Computed values

crystal  space group  case  method  result
monoclinic GaAlAg2O4  C2/m  in the Ag2CrGaO4 lattice  PBEsol  mean nearest-neighbour (NN) spacing 2.000 angstrom; avg. NN distance at the Al site (6 neighbors) 1.955 angstrom
orthorhombic In2Fe  Fddd  in the OsIn2 lattice  PBEsol  mean nearest-neighbour (NN) spacing 2.772 angstrom; avg. NN distance at the Fe site (10 neighbors) 2.883 angstrom